DFT results

## Ni2CoZr (P4/mmm)
DFT (r2SCAN) results
mean interband ε2 from 800 to 2500 nm: 23